DFT results

Q: What does r2SCAN with HSE06 band edges give for a magnesium substitutional on aluminum in wurtzite aluminum arsenide (space group P63mc, #186) (in the growth that favours it most)?
A: The defect formation energy E^f for a mid-gap Fermi level is 0.15 eV.

Q: What does r2SCAN with HSE06 band edges give for C on O's site in Al17O21N3 (space group P1) (site 1a at 0.15 0.9 0.17, in the growth that favours it most) (remark: further charges may be stable)?
A: The defect formation energy E^f for a mid-gap Fermi level is 3.67 eV.

Task: estimate the r2SCAN with HSE06 band edges result for a vanadium substitutional on strontium in barium strontium gold oxide (BaSr4Au2O8) (space group I4/mmm, #139) (in the growth that favours it most).
Answer: defect formation energy E^f for a mid-gap Fermi level 5.26 eV

Q: What does r2SCAN with HSE06 band edges give for Cd on Zn's site in CdZnO2 (space group Pna21) (in the growth that favours it most)?
A: The defect formation energy E^f for a mid-gap Fermi level is 0.43 eV.